First-principles data

formula & space group & theory & shear elastic modulus [GPa] & Young's modulus [GPa] \\
\hline
InRuSc$_2$ & P4/mmm, tetragonal & DFT (r2SCAN) & 55 & 139 \\
triclinic Mn16Si15O45(CO3) & P1, No. 1 & r²SCAN+U & 44 & 111 \\